Calculated properties

Within r²SCAN, C at the Σ5 (001) twist grain boundary in fcc Cu (1.56 solute atoms per nm²) (remark: this method missed its lab check) is found to have a segregation energy from its most stable site in bulk Cu (negative if bound) (most stable site) of -0.87 eV.